formula  symmetry  method  bulk modulus B_0 [GPa]
tetragonal VY2AsO8  I-4m2, #119  GGA-PBEsol  137
cubic TaTi3O  Pm-3m, #221  vdW-DF-cx  183
orthorhombic Ca2SrBaO4  Cmmm, #65  GGA-PBEsol  96
tetragonal BiNaF4  I4_1/amd, #141  HSE12s  65